MgCo2Ni2B4 [P42mc, #105] by r²SCAN => crystallographic density D_x 6.11 g cm⁻³, decomposition energy (negative if stable) 111 meV atom⁻¹, cohesive energy of the solid 5.24 eV per atom, electronic DOS g(E_F) 0.42 per eV per atom
Li2H2SeS [Pmc21, #26] by HSE06 => computed smallest direct band-gap energy E_g,dir 4.15 eV
Tl4Cd3F12 [R-3m, #166] by r²SCAN => V/N 18.0 A^3/atom
chalcopyrite ZnSiSb2 by HSE06 => computed electronic band gap 1.18 eV